Calculated properties

| Compound | Symmetry | System | measured | Functional | Remark | Result |
|---|---|---|---|---|---|---|
| B3 zinc oxide | - | - | ZnO (P63mc): transverse speed of sound = 2.73 km/s (303 K), Debye temperature = 416 K; ZnO (zincite, P63mc): longitudinal speed of sound = 6.4 km/s | SevenNet-0 (machine-learned potential) | - | speed of sound (longitudinal, polycrystalline) 5.707 km s⁻¹; aggregate shear-wave velocity VS 2.566 km s⁻¹; elastic Debye temperature θD 372.1 K |
| V2RuFe | P4/mmm | - | - | SevenNet-l3i5 (machine-learned potential) | - | elastic stiffness c44 41.53 GPa; Hill-averaged Poisson ratio 0.410; speed of sound (longitudinal, polycrystalline) 6.397 km s⁻¹; aggregate shear-wave velocity VS 2.498 km s⁻¹; elastic Debye temperature θD 360.8 K |
| NaHg2(10-10) slab | P6/mmm | 13.5 Å film | - | LDA | - | DOS within ~0.2 eV of EF 0.377 states/eV per atom |
| alpha-quartz silica | - | neutral Si vacancy, 27-atom cell, O-rich | - | r2SCAN | doubtful: it includes the strain energy of another functional's geometry | formation energy E_f 7.62 eV |
| ordered InSe0.5S0.5 | R3m | atomically thin sheet, 2 layers | - | HSE06@PBE | - | calculated VBM–CBM gap 1.79 eV |
| Mo3Ru | Fm-3m | - | Mo3Ru (A15, Pm-3n): band gap = 0 eV (a metal, no gap) | RPBE | - | calculated VBM–CBM gap 0.00 eV |
| Pt3Se2S4 | - | atomically thin sheet | - | r2SCAN | - | E_vac − E_VBM 6.38 eV |
| NbSiC2 | P63mc | neutral C vacancy (4-fold site), 32-atom cell | - | LDA | - | DOS within ~0.4 eV of EF 0.341 states/eV per atom |
| ordered W0.5Mo0.5SeTe | P-6m2 | neutral Se vacancy, under -0.75% of biaxial strain in the (0001) plane (on the ordered crystal's own axes), 24-atom cell, from the pure elements | - | vdW-DF | doubtful: it includes the strain energy of another functional's geometry | formation energy E_f 2.61 eV |
| scheelite-type silver perrhenate | - | - | - | PBE | - | calculated VBM–CBM gap 2.29 eV |
| ilmenite-type zinc metastannate | - | Ge dopant on a Sn site, 1 in 8 | - | PBEsol | - | ΔE_sub -0.15 eV |
| L11 NiCu(10-10) slab | R-3m | 5.0 Å film | - | PW91 | doubtful: it includes the strain energy of another functional's geometry | surface energy 2.26 J/m2 |
| SrIn2P2 | P63/mmc | neutral P vacancy, 30-atom cell, from the pure elements | - | PET-OMat-S (machine-learned potential) | - | formation energy E_f 2.07 eV |
| Ge2CSi3N8 | Pm | - | - | r2SCAN | doubtful: the cell and its end members may not have kept one structure | mixing enthalpy with respect to Pm Ge3Si3N8 and Pm C3Si3N8 -3.226 meV atom⁻¹ |
| ordered HfGe0.5Si0.5O4 | I-4 | In dopant on a Hf site (site 1 of 2), 1 in 4 | - | AM05 | - | calculated largest spacing between adjacent energy levels near the Fermi level 3.597 eV; calculated electronic gap between occupied and empty levels 0.000 eV |
| In4GaAs5 | Imm2 | - | - | SevenNet-0 (machine-learned potential) | - | Voigt–Reuss–Hill shear modulus 18.50 GPa; E_Hill 48.60 GPa; Hill-averaged Poisson ratio 0.313; hardness (Vickers, empirical estimate) 2.794 GPa; speed of sound (longitudinal, polycrystalline) 3.591 km s⁻¹; aggregate shear-wave velocity VS 1.872 km s⁻¹ |
| ordered CdS0.75Se0.25(11-20) slab | P3m1 | 6.4 Å film | - | PBE | - | surface energy 0.31 J/m2 |
| SrHfBiSb5 | P4/mmm | - | - | PET-OMat-S (machine-learned potential) | - | elastic stiffness c11 66.14 GPa; elastic stiffness c12 53.99 GPa; elastic stiffness c13 44.22 GPa; elastic stiffness c33 72.65 GPa; elastic stiffness c44 9.44 GPa; largest normal-mode wavenumber at the simulation cell's Brillouin-zone center 111.5 cm-1 |
| CdZnGe2O6 | R3 | - | - | PBE | - | K0 90 GPa |
| FeCo2Ni2(110) slab | I4/mmm | 5.3 Å film | - | PBE | - | workfunction 4.69 eV |
| PbGeSSe(100) slab | Pmn21 | 8.0 Å film | - | PBE | - | conduction band minimum below the vacuum level 3.63 eV |
| PbGeSTe | R3m | In substituting for Pb, 1 in 7 | - | PBEsol | - | lattice parameter along the a axis 4.156 Å; unit-cell edge length c 20.56 Å; average distance from the dopant site to its 3 nearest neighbors 2.706 Å; relative change in mean atomic volume -1.338 % |
| PtS | P42/mmc | (101) surface, 9.2 Å film | - | PBE0@PBE | - | E_vac − E_VBM 6.76 eV |
| sodium yttrium sulfide (NaYS2) | R-3m | Sr dopant on a Na site, 1 in 7 | - | r2SCAN | - | lattice parameter along the a axis 3.970 Å; unit-cell edge length c 20.00 Å; average distance from the dopant site to its 6 nearest neighbors 2.927 Å; relative change in mean atomic volume 0.871 % |
| VSnS4 | P2/m | atomically thin sheet, 2 layers | - | PBE+D3(BJ) | - | workfunction 5.96 eV |
| pentavanadium trisilicide (V5Si3) | P63/mcm | neutral interstitial C, 32-atom cell, V-rich | - | PET-OMat-S (machine-learned potential) | - | formation energy E_f -2.39 eV |
| H2NiO2 | P-3m1 | atomically thin sheet, 4 layers | - | LDA | - | magnetization M 0.40 μB per atom |
| BaAl2P2 | P63/mmc | Se dopant on a P site, 1 in 12 | - | PET-OMAD-S (machine-learned potential) | - | ΔE_sub -0.56 eV |
| ordered NbS1.25Te0.75 | Cm | - | - | r2SCAN+D3(BJ) | - | DOS within ~0.4 eV of EF 0.657 states/eV per atom |
| TlAlPAs | P3m1 | - | - | PBE | - | mean atomic volume 26.0 Å³/atom |
| ordered W0.5Mo0.5Se2 | Pmmn | atomically thin sheet, 1 layer | - | PBE+D3(BJ) | - | heat of formation -0.51 eV/atom |
| WMoS3Te | P-6m2 | Br substituting for S (site 1 of 3), 1 in 18 | - | PET-OMat-S (machine-learned potential) | doubtful: it includes the strain energy of another functional's geometry | ΔE_sub 1.31 eV |